interstitial H in amorphous InGaZnO4 by HSE (remark: a learned potential made the glass; not checked against measurements; in r2SCAN it would probably ionise first at some sites) -> σ of the lowest single-hop Em over sites (H transfer from metal to metal, charge -1) 0.34 eV